crystal, case, theory, remark, stretched I-H bond length in the TS geometry (bond breaking) [Å], "ν‡ (magnitude of the imaginary frequency, fixed slab) [cm-1]", Bader charge on the adsorbate in the transition state (net) [e], ZPE difference between transition state and initial state [eV]
the reaction HI* → H* + I* on Rh(111) precovered with 1.9 (MeCp) per nm², 1.57 nm² cell, rev-vdW-DF2, the saddle is mainly another motion than the bond's breaking, 1.77, 437, 0.08, -0.02